Computed values

In2Te2Se (Cc) by r2SCAN+rVV10 shifted to the HSE06 gap -> refractive index at long wavelengths 2.84, electronic permittivity 8.08, refractive index at 589 nm 3.35, birefringence at long wavelengths 0.027, birefringence at 589 nm 0.077, onset of direct absorption at 1 per μm 1.78 eV
CaHf₄N₆ (Cmcm, orthorhombic) by r2SCAN shifted to the HSE06 gap -> refractive index at long wavelengths 2.81, electronic permittivity 7.88, refractive index at 589 nm 3.12, birefringence at long wavelengths 0.219, birefringence at 589 nm 0.432, onset of direct absorption at 1 per μm 1.70 eV
calcium hexaaluminate (P6₃mc, hexagonal) by r2SCAN shifted to the HSE06 gap -> refractive index at long wavelengths 1.71, electronic permittivity 2.93, refractive index at 589 nm 1.73, birefringence at long wavelengths 0.007, birefringence at 589 nm 0.007, Abbe number 77; vs experimental value: CaAl12O19 (P63/mmc): refractive index = 1.7 (single crystal, approximate, 1-2% Nd)
C₂₂H₄₀N₁₄S₄ (P1̄, triclinic) by r2SCAN+rVV10 shifted to the HSE06 gap -> refractive index at long wavelengths 1.75, electronic permittivity 3.05, refractive index at 589 nm 1.78, birefringence at long wavelengths 0.134, birefringence at 589 nm 0.145, Abbe number 26
PTeCl₉ (Ima2, orthorhombic) by r2SCAN+rVV10 shifted to the HSE06 gap -> refractive index at long wavelengths 2.03, electronic permittivity 4.10, refractive index at 589 nm 2.15, birefringence at long wavelengths 0.044, birefringence at 589 nm 0.094, Abbe number 9.6
Cs₂NbI₄Cl₂ (I4/mmm, tetragonal) by r2SCAN+rVV10 shifted to the HSE06 gap -> refractive index at long wavelengths 2.02, electronic permittivity 4.09, refractive index at 589 nm 2.14, birefringence at long wavelengths 0.058, birefringence at 589 nm 0.084, onset of direct absorption at 1 per μm 2.78 eV
Y₂Ag₂NpS₆ (C2/m, monoclinic) by r2SCAN shifted to the HSE06 gap -> refractive index at long wavelengths 2.45, electronic permittivity 5.99, refractive index at 589 nm 2.64, birefringence at long wavelengths 0.118, birefringence at 589 nm 0.126, onset of direct absorption at 1 per μm 2.38 eV
MgCdS₂ (P1, triclinic) by r2SCAN shifted to the HSE06 gap -> refractive index at long wavelengths 2.18, electronic permittivity 4.75, refractive index at 589 nm 2.28, birefringence at long wavelengths 0.072, birefringence at 589 nm 0.087, Abbe number 15
Ra₃(AsO₄)₂ (R3̄m, rhombohedral) by r2SCAN shifted to the HSE06 gap -> refractive index at long wavelengths 1.80, electronic permittivity 3.24, refractive index at 589 nm 1.82, birefringence at long wavelengths 0.006, birefringence at 589 nm 0.006, Abbe number 56
Rb₂UO₂I₄ (C2/m, monoclinic) by r2SCAN+rVV10 shifted to the HSE06 gap -> refractive index at long wavelengths 1.91, electronic permittivity 3.66, refractive index at 589 nm 2.04, birefringence at long wavelengths 0.186, birefringence at 589 nm 0.334, onset of direct absorption at 1 per μm 2.52 eV
Li₅Cr₂V₃O₁₀ (P1̄, triclinic) by r2SCAN+U shifted to the HSE06 gap -> refractive index at long wavelengths 2.09, electronic permittivity 4.35, refractive index at 589 nm 2.17, birefringence at long wavelengths 0.082, birefringence at 589 nm 0.121, Abbe number 11
TlVHCl6 (P1) by r2SCAN+U+rVV10 shifted to the HSE06 gap -> refractive index at long wavelengths 1.95, electronic permittivity 3.79, refractive index at 589 nm 2.05, birefringence at long wavelengths 0.057, birefringence at 589 nm 0.078, onset of direct absorption at 1 per μm 2.43 eV
C11H9AuCl3N (P-1) by r2SCAN+rVV10 shifted to the HSE06 gap -> refractive index at long wavelengths 1.92, electronic permittivity 3.69, refractive index at 589 nm 2.01, birefringence at long wavelengths 0.227, birefringence at 589 nm 0.265, onset of direct absorption at 1 per μm 2.62 eV
K₂Pa₂S₅ (Cmce, orthorhombic) by r2SCAN+rVV10 shifted to the HSE06 gap -> refractive index at long wavelengths 3.35, electronic permittivity 11.2, refractive index at 589 nm 2.27, birefringence at long wavelengths 1.402, birefringence at 589 nm 0.320, onset of direct absorption at 1 per μm 0.77 eV
BaSr2Po3 (P-3m1) by r2SCAN+rVV10 shifted to the HSE06 gap -> refractive index at long wavelengths 2.53, electronic permittivity 6.41, refractive index at 589 nm 2.87, birefringence at long wavelengths 0.006, birefringence at 589 nm 0.014, onset of direct absorption at 1 per μm 2.51 eV
KTl₂UCl₈ (P2/m, monoclinic) by r2SCAN+rVV10 shifted to the HSE06 gap -> refractive index at long wavelengths 1.91, electronic permittivity 3.66, refractive index at 589 nm 2.09, birefringence at long wavelengths 0.123, birefringence at 589 nm 0.429, onset of direct absorption at 1 per μm 1.97 eV